DFT results

- HfW3N2 (space group P4mm): HSE06 E_form -0.57 eV/atom
- AuTaF6 (space group R-3, #148): RPA@r2SCAN E_form -2.52 eV/atom
- Ti6CoAg (space group I4/mmm, #139): PBEsol E_form -0.05 eV/atom
- WPtS3Te (space group P3m1, #156): BEEF-vdW E_form -0.28 eV/atom